First-principles data

Ti2Ni2InSb (I-42d, #122) / r2SCAN meta-GGA / bandgap pressure coefficient αP 3.9 meV/GPa / computed ∂Eg/∂(ln V) -0.53 eV / computed derivative of the smallest direct gap with respect to ln V -0.53 eV / bulk modulus of elasticity 134 GPa